Calculated properties

Crystal; Symmetry; Method; Result
TiAuIn; F-43m, no. 216; DFT-PBEsol; "elastic stiffness c44 56.89 GPa; Poisson's ratio (Voigt–Reuss–Hill average) 0.328; longitudinal wave velocity of the polycrystalline aggregate 4.300 km/s; speed of sound (shear waves, polycrystal) 2.174 km/s; θ_D from the mean sound velocity 265.9 K"
Cu6MgAl; P-6m2, no. 187; PET-OMAD-S (machine-learned potential); "elastic stiffness c44 43.32 GPa; Poisson's ratio (Voigt–Reuss–Hill average) 0.313; longitudinal wave velocity of the polycrystalline aggregate 5.065 km/s; speed of sound (shear waves, polycrystal) 2.643 km/s; θ_D from the mean sound velocity 380.7 K"
SrRuCuSi2; I-4m2, no. 119; PET-OMat-S (machine-learned potential); "elastic stiffness c44 68.16 GPa; Poisson's ratio (Voigt–Reuss–Hill average) 0.236; longitudinal wave velocity of the polycrystalline aggregate 5.021 km/s; speed of sound (shear waves, polycrystal) 2.952 km/s; θ_D from the mean sound velocity 372.3 K"
CsK2LaI6; R3, no. 146; DFT (LDA); "elastic stiffness c44 3.84 GPa; highest zone-center phonon frequency of the computed cell 145.6 1/cm; Poisson's ratio (Voigt–Reuss–Hill average) 0.386; longitudinal wave velocity of the polycrystalline aggregate 1.875 km/s; speed of sound (shear waves, polycrystal) 0.807 km/s; θ_D from the mean sound velocity 75.33 K"